Simulation summary

Within rev-vdW-DF2, SiF$_{3}$CH$_{3}$ on (010)-oriented NiSi with a mixed Ni/Si terminating layer (crystal axes chosen so that b < a < c) is found to have an adsorbate C–H bond length of 1.10 angstrom, an adsorbate C–Si bond length of 1.83 angstrom and a longest Si-F bond length in the adsorbate of 1.60 angstrom.
Within rev-vdW-DF2, C$_{2}$H$_{6}$ adsorbed on Al/Cu-terminated θ-CuAl$_{2}$(101) is found to have an adsorbate C–H bond length of 1.10 angstrom and a C-C bond length of the adsorbed species of 1.53 angstrom.